DFT results

## ZrMn6AlSn5 (P-6m2), neutral Zr-on-Sn antisite (site 1 of 4), 39-atom cell
WC results
remark: doubtful
net spin moment of the cell: 36.8 μB

## CrPd14Te (P4/mmm), neutral Pd vacancy (site 1 of 5), 32-atom cell
GGA-PBEsol results
remark: doubtful
net spin moment of the cell: 4.949 μB

## titanite-type CaGe2O5 (C2/c), Nb substituting for Ge (6-fold site), 1 in every 8 substituted
BLYP results
net spin moment of the cell: 0.944 μB
largest spin moment on one atom: 0.737 μB

## chalcopyrite cadmium silicon diarsenide, Ir substituting for Si, 1 in every 8 substituted
MS-B86bl results
remark: doubtful
net spin moment of the cell: 0.411 μB
largest spin moment on one atom: 0.138 μB

## Mg2SnSiN4 (P222_1), neutral N-site vacancy (next to 1 Si), supercell size: 32 atoms
GGA-PBEsol results
remark: doubtful: the moment doesn't fit the electron count, so bands are partly filled on this k-mesh
net spin moment of the cell: 0.780 μB
largest spin moment on one atom: 0.076 μB

## Rb2FeI4 (rubidium iron iodide) (P2_1), Br substituting for I (site 1 of 4), 1 in every 16 substituted
r²SCAN results
net spin moment of the cell: 16 μB
largest spin moment on one atom: 3.512 μB

## LuCuO2 (lutetium copper oxide) (P6_3/mmc), neutral Cu-on-Lu antisite, supercell size: 32 atoms
r²SCAN results
net spin moment of the cell: 2 μB
largest spin moment on one atom: 0.788 μB

## CsLiCdO2 (cesium lithium cadmium oxide) (C2/m), neutral Cd-site vacancy, supercell size: 30 atoms
mTASK results
net spin moment of the cell: 2 μB
largest spin moment on one atom: 0.391 μB

## K2TlFeO4 (I-4), Pb substituting for Fe, 1 in 4
GGA-PBEsol results
remark: not the ground state
net spin moment of the cell: 14 μB
largest spin moment on one atom: 3.683 μB

## Ba2SrTeO6 (R-3), Na substituting for Ba, 1 in every 8 substituted
WC results
net spin moment of the cell: 1 μB
largest spin moment on one atom: 0.049 μB

## Mg2CdZnO4 (magnesium cadmium zinc oxide) (P4/mmm), neutral Cd-site vacancy, supercell size: 32 atoms
GGA-PBEsol results
remark: doubtful: the moment doesn't fit the electron count, so bands are partly filled on this k-mesh
net spin moment of the cell: 1.031 μB
largest spin moment on one atom: 0.183 μB

## CuFeBr3I (P1), Se substituting for Br (site 2 of 3), 1 in every 12 substituted
GGA-PBEsol results
remark: doubtful
net spin moment of the cell: 1 μB

## Pb3CdSe3Te (R3m), neutral Pb-on-Te antisite, 32-atom cell
r²SCAN results
remark: doubtful: two programs disagree under PBEsol
net spin moment of the cell: 1.999 μB

## ThFe4P12 (thorium iron phosphide) (Im-3), neutral Fe-on-P antisite, supercell size: 34 atoms
TM results
net spin moment of the cell: 1 μB
largest spin moment on one atom: 1.234 μB

## Ruddlesden-Popper distrontium titanate (I4/mmm), Na substituting for Ti, 1 in every 5 substituted
GGA-PBEsol results
net spin moment of the cell: 3 μB
largest spin moment on one atom: 0.410 μB

## Ga2Al4P3As3 (P3m1), Hg substituting for Al (site 4 of 4), 1 in 16
PBEsol+D3(BJ) results
remark: doubtful: the moment doesn't fit the electron count, so bands are partly filled on this k-mesh
net spin moment of the cell: 0.556 μB
largest spin moment on one atom: 0.053 μB

## Sr2MnGe2OS6 (P-42_1m), In substituting for Ge, 1 in every 8 substituted
r²SCAN results
remark: not the ground state
net spin moment of the cell: 19 μB
largest spin moment on one atom: 4.239 μB

## orthorhombic copper metagermanate, Au substituting for Ge, 1 in every 6 substituted
SCAN+rVV10 results
remark: not the ground state; doubtful: the cells may be in different spin or electronic states, so their differences needn't come from the stated change
net spin moment of the cell: 3.001 μB

## dialuminum trisulfide (R-3), Ge substituting for Al (site 2 of 3), 1 in every 16 substituted
GGA-PBEsol results
remark: doubtful: the moment doesn't fit the electron count, so bands are partly filled on this k-mesh
net spin moment of the cell: 0.501 μB
largest spin moment on one atom: 0.107 μB

## RbTlS (R3m), Ra substituting for Rb, 1 in 12
r²SCAN results
net spin moment of the cell: 1 μB
largest spin moment on one atom: 0.094 μB

## Rb2LiLuCl6 (Fm-3m), S substituting for Cl, 1 in 24
vdW-DF-cx results
net spin moment of the cell: 0.999 μB
largest spin moment on one atom: 0.463 μB

## Sc3IrO7 (scandium iridium oxide) (C222_1), neutral Sc-on-Ir antisite, supercell size: 44 atoms
r²SCAN results
remark: not the ground state
net spin moment of the cell: 8 μB
largest spin moment on one atom: 1.212 μB

## Mg3BN3 (P4/mmm), Li substituting for Mg (4-fold site), 1 in 24
r2SCAN+rVV10 results
remark: doubtful
net spin moment of the cell: 0.999 μB
largest spin moment on one atom: 0.143 μB

## germanium (P-3m1), Cr at a substitutional site, 1 in every 36 substituted
vdW-DF-cx results
remark: doubtful: the moment doesn't fit the electron count, so bands are partly filled on this k-mesh
net spin moment of the cell: 2.594 μB
largest spin moment on one atom: 3.058 μB

## MgCuP (magnesium copper phosphide) (F-43m), neutral Cu-on-Mg antisite, supercell size: 24 atoms
SCAN+rVV10 results
remark: doubtful
net spin moment of the cell: 0.404 μB
largest spin moment on one atom: 0.030 μB

## Ba3SrNb2O9 (P-3m1), Re substituting for Nb, 25% Re
r²SCAN results
net spin moment of the cell: 2 μB

## tetrapotassium cadmium hexachloride (R-3c), neutral Li at an interstitial site, supercell size: 44 atoms
r2SCAN+rVV10 results
remark: doubtful: the moment doesn't fit the electron count, so bands are partly filled on this k-mesh
net spin moment of the cell: 0.750 μB
largest spin moment on one atom: 0.140 μB

## LiMgH3 (lithium magnesium hydride) (R-3), Co substituting for Li, 1 in every 8 substituted
r2SCAN+rVV10 results
net spin moment of the cell: 2 μB
largest spin moment on one atom: 1.732 μB

## Cd7S4Se3 (R3), As substituting for S (site 1 of 2), 1 in every 8 substituted
HSE results
remark: doubtful
net spin moment of the cell: 0.960 μB
largest spin moment on one atom: 0.188 μB

## BaCoSO (P2_1/m), Na substituting for Ba, 1 in every 8 substituted
BEEF-vdW results
net spin moment of the cell: 0.991 μB
largest spin moment on one atom: 2.356 μB

## TaIrO4 (C2/m), neutral Ir-on-Ta antisite, 48-atom cell
TPSS results
remark: doubtful: the moment doesn't fit the electron count, so bands are partly filled on this k-mesh
net spin moment of the cell: 1.334 μB
largest spin moment on one atom: 0.374 μB

## KMnSbI6 (P312), neutral I-site vacancy, supercell size: 27 atoms
LDA results
net spin moment of the cell: 16 μB
largest spin moment on one atom: 4.683 μB